{"formula": "potassium beryllium antimonide KBeSb", "sg": "P-6m2", "xc": "PET-OMAD-S (machine-learned potential)", "elastic constant C44 [GPa]": 14.01, "Poisson's ratio (Hill average)": 0.198, "longitudinal speed of sound in a polycrystal [km/s]": 4.440, "transverse speed of sound in a polycrystal [km/s]": 2.725, "elastic Debye temperature [K]": 298.6}
{"formula": "ZnHg4Se5", "sg": "I-4", "xc": "MACE-MPA-0 (machine-learned potential)", "elastic constant C44 [GPa]": 22.37, "Poisson's ratio (Hill average)": 0.349, "longitudinal speed of sound in a polycrystal [km/s]": 2.919, "transverse speed of sound in a polycrystal [km/s]": 1.405, "elastic Debye temperature [K]": 152.4}
{"formula": "CGeSi4", "sg": "P3m1", "xc": "GGA-PBEsol", "elastic constant C44 [GPa]": 57.95, "Poisson's ratio (Hill average)": 0.259, "Vickers hardness (empirical estimate) [GPa]": 8.680, "longitudinal speed of sound in a polycrystal [km/s]": 7.442, "transverse speed of sound in a polycrystal [km/s]": 4.247, "elastic Debye temperature [K]": 545.3}
{"formula": "titanium vanadium phosphide TiVP", "sg": "P-62m", "xc": "MACE-MPA-0 (machine-learned potential)", "elastic constant C44 [GPa]": 131.4, "Poisson's ratio (Hill average)": 0.266, "longitudinal speed of sound in a polycrystal [km/s]": 8.302, "transverse speed of sound in a polycrystal [km/s]": 4.685, "elastic Debye temperature [K]": 651.7}
{"formula": "hafnium zirconium phosphide HfZr3P2", "sg": "I4mm", "xc": "PET-OMAD-S (machine-learned potential)", "elastic constant C44 [GPa]": 69.28, "Poisson's ratio (Hill average)": 0.312, "longitudinal speed of sound in a polycrystal [km/s]": 5.279, "transverse speed of sound in a polycrystal [km/s]": 2.758, "elastic Debye temperature [K]": 351.9}
{"formula": "Mg-Cu-In-Sn compound MgCuInSn", "sg": "P3m1", "xc": "PET-MAD-S 1.6 (machine-learned potential)", "elastic constant C44 [GPa]": 24.73, "Poisson's ratio (Hill average)": 0.270, "longitudinal speed of sound in a polycrystal [km/s]": 3.991, "transverse speed of sound in a polycrystal [km/s]": 2.242, "elastic Debye temperature [K]": 265.5}
{"formula": "HfTiPd", "sg": "P4/nmm", "xc": "MACE-MPA-0 (machine-learned potential)", "elastic constant C44 [GPa]": 62.65, "Poisson's ratio (Hill average)": 0.342, "longitudinal speed of sound in a polycrystal [km/s]": 4.359, "transverse speed of sound in a polycrystal [km/s]": 2.138, "elastic Debye temperature [K]": 273.6}
{"formula": "Gd-Ni-Ag compound Gd3NiAg2", "sg": "P4/mmm", "xc": "MACE-MPA-0 (machine-learned potential)", "elastic constant C44 [GPa]": 23.56, "Poisson's ratio (Hill average)": 0.332, "longitudinal speed of sound in a polycrystal [km/s]": 3.317, "transverse speed of sound in a polycrystal [km/s]": 1.662, "elastic Debye temperature [K]": 194.4}